Calculated properties

TiMoN2 (P4/mmm) | r2SCAN meta-GGA | nearest neighbours (Mo–N): 2.14 Å | nearest neighbours (Ti–N): 2.14 Å
perovskite barium zirconium trisulfide (Pnma) | r2SCAN+rVV10 | nearest neighbours (Zr–S): 2.54 Å | nearest neighbours (Ba–S): 3.15 Å